Task: estimate the r2SCAN result for an In atom (bonded to 6 O; 2.77 Å from the defect) at interstitial H (charge -1; as a hydroxyl; nearest metals Zn at 2.2 Å, In at 2.6 Å, Ga at 2.6 Å, In at 2.7 Å and In at 2.8 Å) in a-InGaZnO₄ model prepared by cooling at 3 K/ps (remark: such values missed their lab check, which had only other elements; a learned potential made the glass; metals trap two of the electrons, and in HSE06 such forms are almost never as stable as charge +1; includes a lasting rearrangement of the glass).
Answer: ¹¹⁵In NMR quadrupolar coupling parameter C_Q -137 MHz and asymmetry parameter η of the electric field gradient tensor 0.87